First-principles data

compound, space group, system, theory, result
tetragonal TaNb₃C₂N₂, "I4/mmm, no. 139", -, r²SCAN, density of states within about 0.2 eV of the Fermi level 0.403 states/eV per atom
monoclinic ordered MnSe₀.₅Te₀.₅, "P2/m, no. 10", "ε_[001] = -1.5%, uniaxial", PBEsol+U, net magnetic moment 0.00 μB per atom